bare Ta(110), surface Ta atom (bonded to 10 Ta, and to Cl of the adsorbate; 0.1 Å above the adsorbate-free surface's top heavy atom; one of 4 alike) beside reacted BCl3 (split into BCl (on Ta) and 2 × Cl (on Ta)), coverage 0.81 per nm²
functional: RPBE ΔSCF on r2SCAN+rVV10 geometries
remark: its lab check passed, but had no case like this; other products may be lower
binding energy of the Ta 4f7/2 photoemission line (zero at the Fermi level, calibrated using one measured line): 22.03 eV
Ta 4f7/2 core-level shift with respect to the substrate line: 0.46 eV